Simulation summary

Compound	Space group	System	Theory	Remark	Result
ScInO$_{3}$	#194	-	PBEsol	-	volume 12.8 Å³/atom
Ni$_{6}$As$_{2}$P	#174	(0001) biaxial strain, ε = +2.25%	PBE	doubtful: the k-mesh, or the interpolation on it, may be too coarse	density of states within about 0.2 eV of the Fermi level 0.657 states/eV per atom
Pd$_{5}$Ba	#191	with the lattice vectors of CaPd$_{5}$	MACE-MPA-0 (machine-learned potential)	-	bulk modulus 119 GPa
PdTiSi$_{2}$	#26	-	r2SCAN	-	density of states within about 0.2 eV of the Fermi level 0.376 states/eV per atom